First-principles data

formula, case, method, remark, EIS relative to neutral site + H2(g) [eV], transition-state energy relative to the isolated neutral site and gas-phase H2 [eV], "final-state energy, EFS, with the bare neutral site and H2 in the gas phase as the energy zero [eV]"
"missing O atom near the interface of amorphous SiO2 with amorphous InGaZnO4, atomistic model 2", "1.8 Å into the amorphous SiO2 from interface 2, total charge 0, reaction: the O vacancy + H2 → 2 H on its cations", HSE06 hybrid DFT, one path at one site in one model; may include a change elsewhere in the stack; not checked against measurements, 0.10, 1.91, -0.10